r2SCAN molecular dynamics gives a struck O lattice atom in Al2O3 (alumina) (corundum-type, 4-fold Al coordination, 190-atom cell, T = 0 K, launched along [0.96 -1 0.04 0.74] at 29° to the vector to a bonded neighbor, aimed to pass 0.8 Å from the O atom 2.6 Å ahead) (remark: this method missed its lab check in oxides) a minimum recoil energy to leave any persistent lattice defect of 44.8 eV and a threshold displacement energy for Frenkel pair formation (not necessarily involving the struck atom) of 44.8 eV. r2SCAN molecular dynamics gives a struck Si lattice atom in Si (silicon) in Fd-3m (PKA coordinated by 4 Si, 144-atom supercell, 0 K, recoil direction [0.69 1 -0.38], 54° from the direction to a bonded neighbor, impact parameter 1.2 Å with the Si atom 4.3 Å ahead) (remark: not checked against measurements; may be too low, as the damage wasn't relaxed) a minimum recoil energy to leave any persistent lattice defect of 11.4 eV and a threshold displacement energy for Frenkel pair formation (not necessarily involving the struck atom) of 11.4 eV.